compound & system & functional & remark & result \\
\hline
unpassivated silicon (100) in the p(2×2) tilted-dimer structure & C atom (bonded to H and 2 C; one of 2 alike) of intact adsorbed Pt(MeCp)Me3, coverage 0.85 per nm² & r²SCAN+rVV10 & partly dissociated, with a bond stretched by over 18%; at best metastable, as a reacted form is lower & C-H bond distance 1.08 Å; smallest bond length d(C–C) 1.37 Å; upper end of the C–C bond-length range 1.47 Å; height above the topmost non-hydrogen atom of the adsorbate-free surface 2.1 Å \\
SiH⁻ + NH$_{2}$ channel of dissociative attachment to SiH(NH$_{2}$) in the gas phase & - & PBE0-D3(BJ)//ωB97X-D3(BJ) & not checked against measurements & thermochemical threshold at 0 K 3.06 eV \\